DFT results

niobia [No. 59], (010)-oriented surface, 6.4 Å thick layer by DFT-PBEsol → average nearest-neighbour interatomic distance 1.872 angstrom, film thickness measured between the outermost atomic centers 4.576 angstrom, closest atom–atom distance 1.825 angstrom